the aqueous oxidation of the Si-Ge bond of Si(GeH3)(OH)2-GeH3 (a cluster model of SiGe) by H2O2 with HCl, 3 further explicit waters, etchant at 1 mol/L, its parts already together, multistep oxidation
functional: PBE0-D3(BJ)/SMD//B3LYP-D4
remark: this method missed its lab check; the change with temperature is unreliable; ωB97M-V's barriers for Ge and SiGe are far above those from measured etch rates
log10 of the Eyring rate per bond in s⁻¹ (80 °C, 1 mol/L of preassociated etchant): -0.4

gaseous Ni(CO)2(thf), name: dicarbonyl(tetrahydrofuran)nickel
functional: ωB97X-D3(BJ)
zero-point energy: 3.678 eV

an O vacancy near the interface of Al2O3 on As-terminated In0.5Ga0.5As(001), 5.2 Å into the amorphous Al2O3 from interface 1, the upper As-terminated (001) face of In0.5Ga0.5As against Al2O3, total charge +1, reaction: H in the O vacancy → the vacancy + H on a nearby anion
functional: r²SCAN + harmonic transition-state theory
remark: one path at one site in one model; only H's modes are counted; no tunnelling; not checked against measurements
kinetic isotope effect on the forward rate, hydrogen over deuterium (at 125 °C): 1.9
kinetic isotope effect on the forward rate, hydrogen over deuterium (at 400 °C): 1.6

amorphous Si3N4 slab terminated by NH2 (4.3 nm⁻²) and NH (4.3 nm⁻²), surface N atom (bonded to H and Si, and to O of the adsorbate; 0.5 Å below the adsorbate-free surface's top heavy atom) beside reacted O2 (split into O (on N) and O (on Si)), areal coverage of 0.86 per square nanometer
functional: r²SCAN+rVV10
remark: one small patch, and a learned potential made the glass; the surface is metastable, as it has a lower form; other products may be lower
bond length N-H: 1.02 Å
bond length N-Si: 1.76 Å
bond length N-O (to the adsorbate): 1.32 Å

(101)-oriented α-cristobalite SiO2 with a single-silanol surface concentration of 4.9 × 10¹⁴ cm⁻², C atom (in C9H17N2O3Zr; bonded to 3 H and N; one of 3 alike) of the adsorbed product of the step O-Zr(C5H5)(NMe2)2* + O3 → O-Zr(C5H5)(NMe2)(NMeCH2-OOOH)* (earlier: ZrCp(NMe2)3 binds at O-H and loses NMe2 as HNMe2), areal coverage of 0.61 per square nanometer
functional: HSE06 ΔSCF on r²SCAN+rVV10 geometries
remark: not checked against measurements; the product may have lower forms
core-level C 1s binding-energy shift (relative to C bonded to 3 H and N in gaseous ZrCp(NMe2)3): 0.27 eV

pseudomorphic Os on Au(110), 1 monolayer
functional: r²SCAN+rVV10
remark: includes a change of the substrate itself
work function: 4.74 eV
shortest distance from the first layer to substrate Au: 2.67 Å
Bader charge per atom of the first layer: 0.24 e
magnitude of the top layer's Hirshfeld spin moment per atom: 1.98 μB
top layer's d-band centre relative to the Fermi level: -1.32 eV

Ru(10-11) with one Ru atom 0.3 Å below the surface replaced by N, N displaced from the lattice site after relaxation
functional: r²SCAN+rVV10 on rescaled rev-vdW-DF2 geometries
remark: the same calculation in rev-vdW-DF2 missed its lab check on pure metals
substitution energy (N taken from gaseous NH3 minus 3/2 H2, Ru returned to solid Ru): 1.27 eV
segregation energy (from the like site 4.4 Å deep, negative if this site is favored): -3.00 eV

thermal ALD of Al3Sc on Al/Sc-terminated Al3Sc(111) from Sc(N(CH3)2)3, then AlH(CH3)2, doses: 10 Pa for 2 s then 100 Pa for 10 s, with 5 s purges
functional: a mean-field microkinetic model on optB88-vdW//rev-vdW-DF2 (worse than guessing on published processes)
remark: this model missed its lab check; growth from the precursor alone may be false; the model has no sink for the precursor's carbon, so any that stays limits growth; saturation is unsure, as dense layers rebuild the surface; the cycles deposit an excess of the co-reactant's metal, with solid AlN favoured; the co-reactant alone keeps depositing its own metal
net Al growth per cycle (200 °C): 780 atoms/nm²
net Sc growth per cycle (200 °C): 0.00 atoms/nm²